Calculated properties

r²SCAN+SOC predicts that MnIr3 (Pm-3m, cubic) has a magnetic moment per atom of 0.62 Bohr magnetons per atom.